Computed values

| crystal | symmetry | observed | method | remark | formation energy [eV per atom] |
|---|---|---|---|---|---|
| tetragonal CaGeTe2 | P4/mmm | - | RPA@r²SCAN | - | -0.86 |
| SnPtS3Te | P3m1 | - | RPA@r²SCAN | - | -0.32 |
| monoclinic Ag2ZnSiSe2Te2 | C2 | - | BEEF-vdW | - | -0.24 |
| rhombohedral MgGa2Se4 | R3m | - | HSE06 | - | -0.78 |
| monoclinic As2Se5 | C2/m | - | PET-OMat-S (machine-learned potential) | doubtful: it includes the strain energy of another functional's geometry | -0.03 |
| tetragonal Cu4S3 | I41/amd | - | r²SCAN | - | -0.14 |
| orthorhombic ordered Ta0.75Nb0.25C | Fmm2 | - | HSE06 | - | -0.25 |
| Rh5TlAl4 | P4/mmm | - | BEEF-vdW | doubtful: it includes the strain energy of another functional's geometry | -0.83 |
| orthorhombic TaNiGe | Pnma | - | HSE06 | doubtful: it includes the strain energy of another functional's geometry | -0.51 |
| trigonal Ti2Pt3S6Se4 | P3m1 | - | rev-vdW-DF2 | - | -0.77 |
| tetragonal Ag8Sn | I4/mmm | - | LDA | - | -0.02 |
| La2Mn3ZnGe4 | P-4m2 | - | WC | doubtful: it includes the strain energy of another functional's geometry | -0.47 |
| tetragonal SrNiGa6 | P4/mmm | - | GGA-PBEsol | - | -0.41 |
| tetragonal Sc2Ti2BiSb | I4mm | - | HSE06 | - | -0.64 |
| ZnSnAs2 | Ama2 | ZnSnAs2 (I-42d): formation enthalpy = -58.6 kJ/mol | PET-OMAD-S (machine-learned potential) | - | -0.13 |
| trigonal ordered Cs1.5Rb0.5KBi | P3m1 | - | HSE06 | - | -0.42 |
| NbRuCoGa | F-43m | - | HSE06 | doubtful: it includes the strain energy of another functional's geometry | -0.55 |
| tetragonal ordered Ca3Sn0.5Si0.5O | P4/mmm | - | r²SCAN | - | -1.73 |
| rhombohedral Hf6CSb | R-3 | - | SCAN+rVV10 | doubtful: it includes the strain energy of another functional's geometry | -0.41 |
| tetragonal CrNi5P | P4/mmm | - | r²SCAN | doubtful: it includes the strain energy of another functional's geometry | -0.21 |
| cubic Sr3IrO6 | Fm-3m | - | MACE-MPA-0 (machine-learned potential) | - | -2.11 |
| Cd2GeSe4 | I-42m | - | MS1 | doubtful: it includes the strain energy of another functional's geometry | -0.46 |
| HfPd6Ge6 | P6/mmm | - | HSE06 | doubtful: it includes the strain energy of another functional's geometry | -0.46 |
| hexagonal Ti4GeC2P | P-6m2 | - | PET-MAD-S 1.6 (machine-learned potential) | - | -1.06 |
| monoclinic C6HI2N3O6 | C2 | - | r²SCAN+rVV10 | - | -0.03 |
| tetragonal LuPd5Al2 | I4/mmm | - | r²SCAN | - | -0.98 |
| Tl2BiSbO8 | Immm | - | GGA-PBEsol | - | -0.98 |
| monoclinic LiCu7O4 | C2/m | - | rSCAN | doubtful: it includes the strain energy of another functional's geometry | -0.68 |
| orthorhombic Mn3Fe3PdNi | Cmme | - | MACE-MPA-0 (machine-learned potential) | - | 0.07 |
| hexagonal BaCaAsH | P63mc | - | HSE06 | - | -1.03 |
| tetragonal V2Cu5Pd | P-4m2 | - | SevenNet-l3i5 (machine-learned potential) | - | 0.08 |
| monoclinic SnMoSe4 | C2/m | - | r²SCAN | doubtful: it includes the strain energy of another functional's geometry | -0.37 |